At the DFT (PBE) level, L12 HfAl3 (space group Pm-3m) (remark: doubtful) shows a mean magnitude of the group velocity on the Fermi surface of 7.619 10⁵ m/s. At the DFT (PBEsol) level, Hg2AsCl (space group R3m, rhombohedral) (remark: doubtful) shows a mean magnitude of the group velocity on the Fermi surface of 3.343 10⁵ m/s. According to DFT (PBE), AgCuIn (space group P3m1, trigonal) (remark: doubtful) has a mean magnitude of the group velocity on the Fermi surface of 9.926 10⁵ m/s. According to DFT (PBE), MoSiC2 (space group P3m1, trigonal) ((0001) plane strained biaxially by +0.8%) has a mean magnitude of the group velocity on the Fermi surface of 3.514 10⁵ m/s, an energy relative to the unstrained structure of 2.057 meV atom⁻¹ and a mean biaxial stress (tension positive) of 3.394 GPa.